DFT results

monoclinic ScIBr (No. 11)
functional: LDA
near-Fermi-level density of states (DOS, window half-width ≈ 0.4 eV): 0.727 states/eV per atom

ZrW2MoS8 (Cm), neutral S vacancy (site 4 of 4), 24-atom cell
functional: GFN1-xTB (tight binding)
remark: doubtful: it relaxed to a cell whose proportions differ from the given one's by over 8%
near-Fermi-level density of states (DOS, window half-width ≈ 0.4 eV): 0.394 states/eV per atom